According to DFT-r2SCAN, gold hafnium nitride (AuHf<sub>4</sub>N<sub>3</sub>) (P6<sub>3</sub>/mmc, #194) has a states at Fermi level with spin-orbit coupling of 0.29 per eV per atom.
At the DFT-r2SCAN level, potassium lanthanum oxide (KLaO<sub>2</sub>) (R-3m, #166) shows an electrons per atom (filled shells, K 3p) of 6.0, a band centre from the valence band top (filled shells, K 3p) of -12.34 eV, an electrons per atom (filled shells, La 5d) of 1.2, a band centre from the valence band top (filled shells, La 5d) of -1.30 eV, an electrons per atom (filled shells, La 4f) of 0.2 and a band centre from the valence band top (filled shells, La 4f) of -0.49 eV.
At the DFT-r2SCAN level, Sr<sub>2</sub>Pd<sub>3</sub> intermetallic (Cmce, #64) shows an interband ε2 (3 eV) of 11 and an interband ε2 (5 eV) of 4.8.
At the r2SCAN+rVV10 level, MgICl (C2/m) shows an electrons per atom (filled shells, I 5p) of 5.6, a band centre from the valence band top (filled shells, I 5p) of -1.55 eV, an electrons per atom (filled shells, Cl 3p) of 5.7 and a band centre from the valence band top (filled shells, Cl 3p) of -3.33 eV.
At the DFT-r2SCAN level, SrInAl intermetallic (Pnma, #62) shows an absorption of a small sphere in water (400 to 700 nm) of 11 μm²/μm³ and an absorption of a small sphere in water (700 to 1350 nm) of 3.8 μm²/μm³.
According to DFT-r2SCAN, HfZr<sub>2</sub>Ir<sub>3</sub> intermetallic (Immm, #71) has a nearest neighbours (Hf–Ir) of 2.71 Å and a nearest neighbours (Zr–Ir) of 2.75 Å.
At the DFT-r2SCAN level, InGa (Pmmm) shows an absorption of a small sphere in water (400 to 700 nm) of 3.0 μm²/μm³ and an absorption of a small sphere in water (700 to 1350 nm) of 1.0 μm²/μm³.
According to DFT-r2SCAN, Tl<sub>3</sub>LaTe<sub>2</sub>O<sub>9</sub> (P6<sub>3</sub>/mmc, #194) has an electrons per atom (filled shells, O 2p) of 4.9 and a band centre from the valence band top (filled shells, O 2p) of -2.29 eV.